Formula, Space group, System, Functional, Remark, Result
Al2Pt, "Fm-3m, cubic", "sodium impurity atoms dissolved, chemical potentials bounded by the elemental phases or spontaneous vacancy formation, competing compounds not considered", PBEsol on r²SCAN geometries, the same calculation in r2SCAN missed its lab check, "equilibrium E_a for Al-vacancy-assisted diffusion from the ground-state site, Pt-rich 1.80 eV; activation energy for Al-vacancy-mediated diffusion at equilibrium under Al-rich conditions, referenced to the most stable site 3.30 eV"
NiAl, Pm-3m, "dissolved Cr, rich limits set by the pure elements or spontaneous vacancies, ignoring other compounds", r2SCAN, this method missed its lab check, "equilibrium E_a for Al-vacancy-assisted diffusion from the ground-state site, Ni-rich 3.21 eV; activation energy for Al-vacancy-mediated diffusion at equilibrium under Al-rich conditions, referenced to the most stable site 5.08 eV"
Al2Au, "Fm-3m, cubic", "molybdenum impurity atoms dissolved, chemical potentials bounded by the elemental phases or spontaneous vacancy formation, competing compounds not considered", optB86b-vdW on r²SCAN geometries, the same calculation in r2SCAN missed its lab check; a moment differs between the k-meshes; may not be converged with the cell's size; this route is in doubt, "equilibrium E_a for Al-vacancy-assisted diffusion from the ground-state site, Au-rich 2.19 eV; activation energy for Al-vacancy-mediated diffusion at equilibrium under Al-rich conditions, referenced to the most stable site 4.00 eV"
Al3Nb, "I4/mmm, tetragonal", "bismuth impurity atoms dissolved, chemical potentials bounded by the elemental phases or spontaneous vacancy formation, competing compounds not considered", r2SCAN, this method missed its lab check, "equilibrium E_a for Al-vacancy-assisted diffusion from the ground-state site, Nb-rich 2.10 eV; activation energy for Al-vacancy-mediated diffusion at equilibrium under Al-rich conditions, referenced to the most stable site 2.74 eV"
AlRh, "Pm-3m, cubic", "palladium impurity atoms dissolved, chemical potentials bounded by the elemental phases or spontaneous vacancy formation, competing compounds not considered", r2SCAN, this method missed its lab check; may not be converged with the cell's size; this route is in doubt, "equilibrium E_a for Al-vacancy-assisted diffusion from the ground-state site, Rh-rich 3.32 eV; activation energy for Al-vacancy-mediated diffusion at equilibrium under Al-rich conditions, referenced to the most stable site 7.91 eV"